Computed values

HSE06 run on Ba2Pd6SnP [R-3m, rhombohedral], V_Pd^{0}, 30-atom cell, from the pure elements (remark: doubtful: it includes the strain energy of another functional's geometry) finished: formation energy E_f = 1.29 eV
LDA run on Si3CGe2 [C2221], B substituting for C, 1 in 4 finished: calculated E_gap (HOMO-LUMO) = 0.000 eV
HSE12 run on ordered In0.25Al0.75P [Pc, monoclinic], Al_In^{0}, 32-atom cell finished: calculated max. energy gap near EF = 2.825 eV, calculated E_gap (HOMO-LUMO) = 2.825 eV
r²SCAN run on VAl5 [P6_322, hexagonal], (10-10) surface plane, 8.4 Å film finished: net magnetization = 0.30 Bohr magnetons per atom
HSE06 run on SrZnGa2 [Cmcm, orthorhombic], (010) surface plane, 10.6 Å film finished: electron work function = 2.69 eV
PBEsol run on Al5AsSb4 [Imm2] finished: longitudinal sound velocity vl (polycrystalline) = 4.837 km/s, aggregate shear-wave velocity VS = 2.712 km/s, elastic-constant Debye temperature TD = 296.6 K
r²SCAN run on ilmenite-type zinc metatitanate [R-3, rhombohedral], Hf_Zn, 25% Hf finished: length of lattice vector a = 5.149 angstrom, lattice parameter c = 14.01 angstrom, ⟨d⟩ from the doped site to its 6 NNs = 2.084 angstrom, volume change per atom = 3.556 %
rMS-RPBEl run on Sc3Ir3Ge2Si [P31m, trigonal] finished: N(E) within ~0.4 eV of EF = 0.324 states/eV per atom
HSE06 run on ScPdP [Pnma], (001) surface, 14.9 Å film (remark: doubtful: it includes the strain energy of another functional's geometry) finished: surface energy per unit area = 1.89 J m-2
PBEsol+U+SOC run on Cd4MnS4Se [I-4, tetragonal] finished: largest on-site spin moment = 4.550 Bohr magnetons, highest atom-resolved orbital moment mL in absolute value = 0.002 Bohr magnetons
PBEsol run on HMnCl3, In substituting for Mn in a sheet, 1 in 6 (remark: not the ground state) finished: energy of substitution = 0.57 eV
r²SCAN run on ordered V2Mo0.25W0.75Ni [I4/mmm, tetragonal] finished: calculated bandgap = 0.00 eV
HSE06 run on ordered Hf0.25Zr0.75Sb0.5P0.5 [P3m1, trigonal], (11-20) surface plane, 3.8 Å film finished: electron work function = 4.56 eV
r²SCAN run on BaPd2P4 [I4/mmm, tetragonal], (100) surface plane, 3.4 Å film finished: electron work function = 4.66 eV
PBEsol run on CsVMo2O8 [P-3], Nb substituting for Mo, 1 in 6 finished: total spin moment ms of the cell = 5 Bohr magnetons
PBEsol run on GdRu2B2 [Fddd], (010) surface, 6.7 Å film finished: N(E) within ~0.2 eV of EF = 0.724 states/eV per atom, spin polarisation near the Fermi level = -5.05 %, largest on-site spin moment = 6.926 Bohr magnetons